{"formula": "Hf3CN", "sg": "C2/m", "xc": "Meep, on r²SCAN", "wire-grid polarizer extinction ratio at 193 nm [dB]": 33.4, "wire-grid transmittance T at λ = 193 nm [%]": 27}
{"formula": "Rb2Tl2HgMn5Te8", "sg": "P2_12_12", "case": "temperature: 300, mass of: Hg, mass: 54.9", "xc": "Boltzmann equation in r²SCAN+rVV10, with Hg's mass set to 54.9", "mean fractional linewidth ⟨Γ/ω⟩ at T = 300 K from the phonon BTE (r2SCAN, one element assigned a different mass) [%]": 7.55, "coherence fraction κ_C/(κ_P + κ_C) at 300 K from r2SCAN BTE calculations with one element's mass modified [%]": 53.46, "four-phonon contribution to the total scattering rate of heat-carrying phonons at 300 K with one element's mass modified (BTE, r2SCAN) [%]": 23.7, "phonon MFP at 50% κ_L accumulation at 300 K from the r2SCAN BTE with the atomic mass of one element modified [nm]": 3.2}
{"formula": "HfSn3O8", "sg": "Cmmm", "case": "temperature: 300", "xc": "DFT-r2SCAN", "phonon thermal conductivity along the c axis at 300 K from r2SCAN Boltzmann transport calculations [W/(m·K)]": 36.69}
{"formula": "Bi4Ta18O13", "sg": "P4/mmm", "case": "gap: HSE06", "xc": "Meep, on r²SCAN", "mask ΔBF between two pitches [nm]": 7.0, "image contrast of the mask's dense lines [%]": 94.8}